Mn2TaMoO6 (R3) was studied in r²SCAN+U, where its E_form equals -2.4 eV/atom.

LiCoSeS (I2_12_12_1, No. 24) was studied in r2SCAN, where its E_form equals -0.7 eV/atom.

CaLaNi10 (P-4m2, No. 115) was studied in r2SCAN, where its max. atomic moment equals 1.02 Bohr magnetons, its magnetization equals 0.41 T, its absolute value of the spin polarization at EF equals 76 % and its magnetic energy difference ΔE = E_other − EFM (lowest-energy other order) equals 16 meV per magnetic atom.

LaPt4Si (P6/mmm, No. 191) was studied in r2SCAN, where its mass density equals 14.42 g/cm3, its crystal binding energy relative to isolated atoms equals 6.21 eV/atom and its density of states at the Fermi energy equals 0.41 per eV per atom.

Within HSE06, hexagonal LiZnSb is found to have a calculated band gap Eg of 1.0 eV.

Within r2SCAN, Sr2Cu3Au (P6/mmm, No. 191) is found to have a calculated band gap Eg of 0.0 eV.

RbNaTe (P4/nmm) was studied in r²SCAN+rVV10, where its average volume per atom equals 37 A^3/atom.

Within r²SCAN+rVV10, vacancy-ordered double perovskite Rb2HfCl6 is found to have a mass density of 3.70 g/cm3, an energy relative to competing phases of -108 meV atom⁻¹ and a crystal binding energy relative to isolated atoms of 4.16 eV/atom.

ScTc (Pm-3m, No. 221) was studied in r2SCAN, where its mass density equals 6.92 g/cm3, its crystal binding energy relative to isolated atoms equals 5.16 eV/atom and its density of states at the Fermi energy equals 1.276 per eV per atom.

Mn2SbO6 (P4_2/mnm, No. 136) was studied in r²SCAN+rVV10, where its max. atomic moment equals 3.00 Bohr magnetons, its magnetization equals 0.88 T, its absolute value of the spin polarization at EF equals 100 % and its magnetic energy difference ΔE = E_other − EFM (lowest-energy other order) equals 16 meV per magnetic atom.

Within HSE06, Tl3Hg2F7 (I4/mmm, No. 139) is found to have a calculated min. direct gap of 4.13 eV.

CsCrCl3 (Cc, No. 9) (transition: Néel) was studied in r²SCAN+U fit to orders, mean field, where its Néel temperature in the mean-field approximation from a fit to the energies of magnetic configurations equals 208 K.

Within r2SCAN, LiLa2NiO5 (Ima2, No. 46) is found to have a first-step weight loss due to O2 release of 1.7 %.

La2IrAu (P2_1/m, No. 11) was studied in r2SCAN, where its average volume per atom equals 26 A^3/atom.

ZrP2S6 (R3, No. 146) was studied in r2SCAN, where its mass density equals 2.53 g/cm3, its energy relative to competing phases equals 11 meV atom⁻¹ and its crystal binding energy relative to isolated atoms equals 4.14 eV/atom.

Within r²SCAN+rVV10, Nd2GeS (P4/mmm, No. 123) (remark: 4f levels left out) is found to have a calculated band gap Eg of 0.0 eV.